DFT results

r2SCAN+rVV10 run on pyroxene-type BiGaO3 finished: bulk elastic modulus = 99 GPa
r2SCAN+rVV10 run on rhombohedral MgCN2 (space group R-3m) finished: formation energy = -0.79 eV/atom [expt.: formation enthalpy = -61 kcal/mol (298 K)]
HSE06 run on tetragonal Sr3Nb2O7 (space group I4/mmm) finished: formation energy = -2.86 eV/atom
r²SCAN run on tetragonal Hf2Zr2O (space group P4/mmm), chlorine interstitial (Cl_i) finished: binding energy of an extra chlorine atom to the host lattice = 0.55 eV, partial atomic volume of a single added Cl atom = 13.5 Å³, change in the cell's net magnetic moment due to a single chlorine interstitial = 0.00 Bohr magnetons
HSE06 run on trigonal Sr17Cu18CdP18 (space group P-3m1) finished: cell volume per atom = 20.7 A^3/atom
r²SCAN run on geikielite (MgTiO3), (01-12) slab finished: surface energy γ = 1.34 J m⁻²
r2SCAN+D4 run on alpha-GaGeTe finished: rigidity modulus = 21 GPa, Young's modulus of elasticity = 52 GPa
r2SCAN+U run on Ni2V4O9 (space group Cc) finished: calculated minimum direct energy gap = 0.67 eV